Calculated properties

With PET-OMat-S (machine-learned potential), we obtain for SrSbH in R3m, No. 160 a volume of 26.8 Å³ per atom.